Calculated properties

When manganous sulfide (MnS) (Cmc21, No. 36) (under uniaxial strain of +1% in the [001] direction) is calculated with r²SCAN+rVV10, the magnetic moment is 0.00 μ_B/atom. We ran DFT-PBEsol on corundum divanadium trioxide (sheared by +4.5% between the [11-20] and [1-100] axes) and found that its magnetic moment is 0.43 μ_B/atom. When K6MnO4 (P63mc, No. 186) (↑↓↑↓ spin stacking of (0001) planes) is calculated with vdW-DF-C09, the magnetic moment is 0.00 μ_B/atom. When Fe4Se3F5 (Cmcm, No. 63) is calculated with DFT-HSE06 (remark: not the ground state), the magnetic moment is 1.25 μ_B/atom.